{"compound": "hexagonal gallium(III) nitride", "system": "Li–Al defect pair (Li_Ga–Al_Ga), charge -1, spin 1/2, about C1 symmetry, nucleus: Ga with 4 N at 1.93 to 1.96 Å, 1.94 Å from the atom with the most spin, the lower in isotropic coupling's size of 2 such", "method": "r2SCAN on HSE06 geometries", "C_Q(⁶⁹Ga) [MHz]": 14.6, "spin-up minus spin-down electron count in the atom's Voronoi cell [electrons]": -0.007}